Simulation summary

1. orthorhombic Sr<sub>5</sub>Pt<sub>4</sub> (No. 62): r2SCAN meta-GGA formation energy from the elements -0.8 eV atom⁻¹
2. monoclinic Lu<sub>2</sub>MnSn<sub>2</sub> (No. 12): r2SCAN meta-GGA formation energy from the elements -0.5 eV atom⁻¹
3. monoclinic La<sub>2</sub>CuAu<sub>2</sub> (No. 12): r2SCAN meta-GGA formation energy from the elements -0.7 eV atom⁻¹
4. cubic ZrN: DFT (PBEsol) formation energy from the elements -1.9 eV atom⁻¹; vs expt.: formation enthalpy -87 kcal/mol (298 K)
5. rhombohedral HgZnSeS (No. 160): r2SCAN+rVV10 formation energy from the elements -0.5 eV atom⁻¹
6. tetragonal Ca<sub>2</sub>Ga<sub>7</sub>Ge (No. 115): r2SCAN meta-GGA formation energy from the elements -0.4 eV atom⁻¹
7. Magnéli phase V<sub>9</sub>O<sub>17</sub>: r2SCAN+U formation energy from the elements -2.5 eV atom⁻¹
8. monoclinic NiIrO<sub>4</sub> (No. 13): r2SCAN meta-GGA formation energy from the elements -0.9 eV atom⁻¹
9. tetragonal NaCd<sub>2</sub>InTe<sub>4</sub> (No. 121): r2SCAN+rVV10 formation energy from the elements -0.6 eV atom⁻¹
10. WC-type ZrSe (P-6m2): r2SCAN meta-GGA formation energy from the elements -1.6 eV atom⁻¹
11. monoclinic Er<sub>2</sub>OS<sub>2</sub> (No. 14): HSE06 hybrid DFT formation energy from the elements -2.9 eV atom⁻¹
12. monoclinic Na<sub>6</sub>TeO<sub>6</sub> (No. 14): r2SCAN meta-GGA formation energy from the elements -1.6 eV atom⁻¹
13. layered LiCrO<sub>2</sub>: HSE06 hybrid DFT formation energy from the elements -2.3 eV atom⁻¹
14. trigonal Cr<sub>3</sub>SeI<sub>4</sub>Cl<sub>3</sub> (No. 156): r2SCAN+rVV10 formation energy from the elements -1.0 eV atom⁻¹
15. hexagonal Th<sub>3</sub>TlC<sub>2</sub> (No. 194): DFT (PBEsol) formation energy from the elements -0.3 eV atom⁻¹
16. trigonal Cd<sub>2</sub>MnTe<sub>3</sub> (No. 156): r2SCAN meta-GGA formation energy from the elements -0.6 eV atom⁻¹